| Formula | Case | Method | Remark | Result |
|---|---|---|---|---|
| bare Si(001)-2×1 | band of the scissor of BH2 bonded to Ge (one mode per cell) at the reacting site after the step BH3(g) → BH2* + H* (at neighbouring atoms of two dimers in one row (bare Si and bare Ge)), A_cell = 2.4 nm² | r2SCAN+rVV10 | not checked against measurements; this method's intensities are noisy on Si and Ge, and weak ones by twofold or more; the product may have lower forms | per-cell infrared absorption intensity for light polarized normal to the surface 17 km/mol |
| paratellurite (tellurium(IV) oxide) | boron substitutional on tellurium (B_Te), each chemical potential set to the energy per atom of the pure element | rev-vdW-DF2 with HSE06 band edges | not checked against measurements | defect formation energy with EF halfway between the VBM and CBM -2.29 eV; most stable charge state with the Fermi level at midgap -1 e |